First-principles data

amorphous SiO2 with 4.1 OH per nm², MoCl5 adsorbed on a full inhibitor layer of (3-aminopropyl)triethoxysilane (bound by APTES + H* → SiC7H18NO2* + C2H6O; 1.4 per nm²), less one molecule per cell,, 1.45 nm² cell | rev-vdW-DF2//r2SCAN+rVV10 (remark: not checked against measurements; one patch of a glass that a learned potential made; the slab has a lower form) | adsorption energy for molecular (undissociated) adsorption, negative if favorable -1.26 eV
bare W(110), tetrakis(dimethylamido)hafnium adsorbed on a full inhibitor layer of trimethoxy(propyl)silane (bound by Si(nPr)(OMe)3 → SiC5H13O2* + CH2O* + ½ H2; 2.0 per nm²), 1.48 nm² cell | optB88-vdW//r2SCAN+rVV10 (remark: not checked against measurements; the inhibitors move aside, over an unknown barrier) | adsorption energy for molecular (undissociated) adsorption, negative if favorable -1.10 eV